{"formula": "Cd2Hg2SSe3", "sg": "P3m1", "xc": "HISS", "calculated widest gap in the density of states around EF [eV]": 0.918, "calculated energy separation between the highest filled and lowest empty states [eV]": 0.918}
{"formula": "Ni-Cu compound Ni5Cu", "sg": "No. 187", "case": "(11-20)-oriented surface, 6.1 Å film", "xc": "HSE06", "net magnetic moment μ [Bohr magnetons per atom]": 0.73}
{"formula": "Ta2W2SSe7", "sg": "No. 156", "case": "neutral vacant tantalum site (site 2 of 2), 48-atom cell", "xc": "vdW-DF3-opt2", "near-Fermi-level density of states (DOS, window half-width ≈ 0.4 eV) [states/eV per atom]": 0.321}
{"formula": "Bi3S4", "sg": "R-3m", "xc": "rVV10", "mean atomic volume [Å^3/atom]": 27.1}
{"formula": "lanthanum orthotantalate", "sg": "No. 36", "xc": "HSE06", "calculated widest gap in the density of states around EF [eV]": 5.054, "calculated energy separation between the highest filled and lowest empty states [eV]": 5.054}
{"formula": "hafnium zirconium titanium nitride HfZrTi4N6", "sg": "No. 156", "case": "neutral vacant nitrogen site (site 2 of 6), 48-atom cell", "xc": "HISS", "near-Fermi-level density of states (DOS, window half-width ≈ 0.4 eV) [states/eV per atom]": 0.316}
{"formula": "barium vanadium nitride BaVN3", "sg": "No. 63", "case": "(100)-oriented surface, 8.5 Å film", "xc": "MS0", "net magnetic moment μ [Bohr magnetons per atom]": 0.15}
{"formula": "Nb-In compound Nb8In", "sg": "No. 139", "case": "(110)-oriented surface, 20.8 Å film", "xc": "HSE06", "near-Fermi-level density of states (DOS, window half-width ≈ 0.2 eV) [states/eV per atom]": 0.847}